First-principles data

According to r2SCAN+rVV10, Pt5S3Se5Te2 (P3m1) (-3% biaxial strain in the (0001) plane, other dimensions held) has a density of states N(E) averaged over approximately E$_F$ ± 0.4 eV of 0.244 states/eV per atom.
According to r2SCAN+SOC, Pd3Pt5Ag (Imm2) has a density of states N(E) averaged over approximately E$_F$ ± 0.4 eV of 1.271 states/eV per atom.
According to hybrid DFT (HSE06), MgAlB$_4$ (P6/mmm, #191) ((1,1) superlattice) has a density of states N(E) averaged over approximately E$_F$ ± 0.4 eV of 0.083 states/eV per atom.
According to rev-vdW-DF2, Ta$_4$W$_4$TiRu (P$\bar{1}$, #2) has a density of states N(E) averaged over approximately E$_F$ ± 0.4 eV of 0.657 states/eV per atom.
According to r2SCAN+SOC, LaYInGe (Amm2, #38) has a density of states N(E) averaged over approximately E$_F$ ± 0.4 eV of 0.688 states/eV per atom.
At the DFT (PBEsol) level, BaRh2Zn (C2/m) (remark: doubtful: it relaxed to a cell whose proportions differ from the given one's by over 8%) shows a density of states N(E) averaged over approximately E$_F$ ± 0.4 eV of 0.746 states/eV per atom.
According to optB88-vdW, Ca$_2$Zn$_2$SiGe (C2/m, #12) has a density of states N(E) averaged over approximately E$_F$ ± 0.4 eV of 0.269 states/eV per atom.
At the DFT (PBEsol) level, Fe₆AlGaSi₄ (I4/mmm, no. 139) (+3% [001] uniaxial strain, lateral dimensions fixed) shows a density of states N(E) averaged over approximately E$_F$ ± 0.4 eV of 0.678 states/eV per atom, an E$_{strain}$ of 10.64 meV/atom and a longitudinal stress in uniaxial tension (+) or compression (−) of 10.35 GPa.
At the r2SCAN+D3(BJ) level, WNb$_3$SSe$_7$ (P3m1, #156) shows a density of states N(E) averaged over approximately E$_F$ ± 0.4 eV of 0.559 states/eV per atom.
At the hybrid DFT (HSE06) level, MgCu4P2 (P42/mnm) (-0.8% biaxial strain in the (001) plane) shows a density of states N(E) averaged over approximately E$_F$ ± 0.4 eV of 0.082 states/eV per atom, an E$_{strain}$ of 0.885 meV/atom and a mean in-plane stress (negative in compression) of -1.382 GPa.
At the HSE12s+SOC level, TaNbTiSnS8 (P-1) shows a density of states N(E) averaged over approximately E$_F$ ± 0.4 eV of 0.346 states/eV per atom.
According to optB88-vdW, TiPt6Si4 (P-6m2) has a density of states N(E) averaged over approximately E$_F$ ± 0.4 eV of 0.515 states/eV per atom.
At the BEEF-vdW level, La$_2$Y$_2$O (P4/mmm, #123) shows a density of states N(E) averaged over approximately E$_F$ ± 0.4 eV of 1.080 states/eV per atom and a frequency of the highest optical mode at Γ in the computed cell of 338.6 cm⁻¹.
At the DFT (r2SCAN) level, Mo$_2$GeSi$_3$ (P4/mmm, #123) shows a density of states N(E) averaged over approximately E$_F$ ± 0.4 eV of 0.115 states/eV per atom.
At the hybrid DFT (HSE06) level, Cu$_2$PbTe$_3$ (Cm, #8) shows a density of states N(E) averaged over approximately E$_F$ ± 0.4 eV of 0.191 states/eV per atom and a frequency of the highest optical mode at Γ in the computed cell of 163.2 cm⁻¹.
According to DFT (r2SCAN), FeIr3Al2 (P-3m1) has a density of states N(E) averaged over approximately E$_F$ ± 0.4 eV of 0.408 states/eV per atom, a spin polarization near the Fermi level of -43.96 %, a frequency of the highest optical mode at Γ in the computed cell of 403.9 cm⁻¹ and a largest single-site spin moment (m$_{max}$) of 3.389 μB.